Simulation summary

At the CCSD(T)//ωB97X-D3(BJ) level, ion-pair production in the gas phase (e + SnH2Cl2 → SnHCl2⁺ + H⁻ + e) (remark: not checked against measurements) shows a thermochemical threshold energy at 0 K of 10.56 eV.
At the DD-RSH-CAM level, a substitutional sodium impurity at the hafnium site (Na(Hf)) in ordered Hf0.5Zr0.5O2 (#65) shows a transition level above valence band (+1/0) of 1.20 eV, a transition level below conduction band (+1/0) of 5.25 eV, a transition level above valence band (0/-2) of 1.84 eV, a transition level below conduction band (0/-2) of 4.62 eV, a transition level above valence band (-2/-3) of 1.94 eV and a transition level below conduction band (-2/-3) of 4.51 eV.
At the r2SCAN+rVV10 level, the reaction Si-OH + NH3 → Si-NH2 + H2O of one molecule with one Si-OH bond in Si36O75H6 model of amorphous SiO2 with a 1:6 OH-to-Si ratio (at one 1.61 Å bond picked as typical, with the attacked Si bonded to 4 O, and the leaving O to 1 H and 1 Si at an angle of 119° to the bond, at the transition state) (remark: the glass is a bond-switching model) shows a Bader charge of the attacked Si of 3.25 e, a Bader charge of the leaving O of -1.42 e, a Bader charge of the molecule's N of -1.54 e and a Bader charge of the transferred H of 0.68 e.
According to r2SCAN-D4//ωB97X-D3(BJ), the gas-phase dissociative ionization e⁻ + IrBr(CO) → Ir(CO) + Br⁺ + 2 e⁻ (remark: not checked against measurements) has a thermochemical threshold energy at 0 K of 14.81 eV.
At the DD-RSH-CAM level, a substitutional cobalt impurity at the tungsten site (Co(W)) in tungstenite (WS2) (#194) shows a distance from the Co atom to its nearest neighbour, S (charge 0) of 2.42 Å, a displacement of the Co atom from the lattice site (charge 0) of 0.07 Å, a distance from the Co atom to its nearest neighbour, S (charge -1) of 2.43 Å, a displacement of the Co atom from the lattice site (charge -1) of 0.03 Å, a distance from the Co atom to its nearest neighbour, S (charge -2) of 2.42 Å and a displacement of the Co atom from the lattice site (charge -2) of 0.02 Å.
According to PBE0-D3(BJ)//ωB97X-D3(BJ), the gas-phase dissociative ionization e⁻ + GaCl3(AsH3) → GaCl2(AsH3)⁺ + Cl + 2 e⁻ (remark: not checked against measurements) has a thermochemical threshold energy at 0 K of 11.02 eV.
At the HSE06 level, near-interface O vacancy in Si4O5N2/Si(001) (2.8 Å from interface 1 in a-Si4O5N2, coordinated by 2 Si) (remark: one site in one model) shows a net spin moment (charge state 0) of 0.00 μB and a shortest distance across the vacancy, Si-Si (charge state 0) of 3.11 Å.
According to HISS, self-trapped holes (a peroxide at charge +2) in amorphous In-Ga-Zn oxide (In:Ga:Zn = 4:2:3) (on atoms within a few Å of an O site at the top of the valence band, originally bonded to In at 2.10 Å, In at 2.11 Å, In at 2.17 Å, Zn at 2.34 Å) (remark: a learned potential made the glass; not checked against measurements, and a related check on crystals missed; one site in one model) has a transition level below conduction band (+2/0) of 2.00 eV and a transition level above valence band (+2/0) of 1.32 eV.
At the r2SCAN ΔSCF on r2SCAN+rVV10 geometries level, a C atom (in a molecule with no bond to the surface; bonded to 3 H and C; one of 2 alike) of intact adsorbed iPrOH on OH-terminated amorphous SiO2 (4.1 OH nm⁻²) (surface coverage 0.69 nm⁻²) (remark: not checked against measurements; one small patch, and a learned potential made the glass; the surface is metastable, as it has a lower form) shows a core-level C 1s binding-energy shift (relative to C bonded to 3 H and C in gaseous iPrOH) of -0.61 eV, an initial-state part of the C 1s shift (relative to C bonded to 3 H and C in gaseous iPrOH) of 0.23 eV and a final-state (screening) part of the C 1s shift (relative to C bonded to 3 H and C in gaseous iPrOH) of -0.84 eV.
At the ωB97M-V//ωB97X-D3(BJ) level, the gas-phase dissociation VO(OMe)3⁺ → VO(OMe)2⁺ + OCH3 (remark: not checked against measurements) shows a dissociation energy at 0 K of 2.17 eV.
At the rev-vdW-DF2//r2SCAN+rVV10 level, the reaction N(surface) + 3/2 Cl2(g) → 3 Cl(surface) + 1/2 N2(g) on initially bare (10-10) surface of AlN after replacing 4.3 N per nm² with 3 Cl each (0.93 nm² surface cell) (remark: not checked against measurements; a rebuilt layer, which a real surface needn't reach) shows a mean reaction energy (from zero up to this coverage) of -5.16 eV.
At the PBEsol ΔSCF on HSE06 geometries level, a Si atom (bonded to 4 Si at 2.33 to 2.38 Å; 3.8 Å from the defect's centre; 8.5 Å into the Si from the interface) at a Si vacancy (charge -1; spin moment 1 μB; 6.7 Å into the Si from the interface) in a stack of SiO2 on (110) silicon (remark: atoms' shifts narrowly missed their lab check; one small model of the interface; the mean of any spin-split line; the frozen core made Si's shifts 12% too large in test molecules) shows a core-level Si 2p binding-energy shift (relative to the mean line inside the Si without the defect) of -0.40 eV.
At the RPBE on rescaled r2SCAN geometries level, Cl trapped at a vacancy in Ir (Fm-3m) (Cl next to 9 Ir) (remark: not checked against measurements; the small cell strains the interstitial, raising its energy) shows a binding energy of interstitial Cl to the vacancy (positive if they attract, without zero-point energy) of 5.21 eV and a binding energy of interstitial Cl to the vacancy (positive if they attract, with zero-point energy from r2SCAN) of 5.26 eV.
At the LDA + Kubo-Greenwood on PBEsol geometries level, carbon atoms randomly occupying silicon lattice sites in CoSi2 (#225) (mean over directions with stationary atoms, defect-to-lattice-site ratio 12.1:100, or 18% of the silicon positions) (remark: not checked against measurements; the true value may be far higher, owing to localization; the lattice partly rebuilt itself on relaxing; not fully relaxed) shows a residual resistivity of 322 μΩ cm and a residual resistivity per defect concentration of 27 μΩ cm per % of sites.
According to rev-vdW-DF2, CCCHCHCC(a) → CCHCHCC(a) + C(a) on the molybdenum (321) surface (remark: not checked against measurements) has a reaction energy (each species adsorbed separately) of -0.23 eV.
At the r²SCAN level, an O atom (bonded to 4 In; 3.10 Å from the defect) at interstitial H (charge -1; as H on metal; nearest metals In at 1.8 Å, In at 1.9 Å, Zn at 3.1 Å, In at 3.3 Å and Ga at 3.3 Å) in amorphous InGaZnO_x (In/Ga/Zn molar ratio 4/1/1) (remark: such values missed their lab check; a learned potential made the glass; usually not the lowest form at this charge) shows a quadrupole coupling C_Q of ¹⁷O of 2.53 MHz and a field-gradient asymmetry η of 0.89.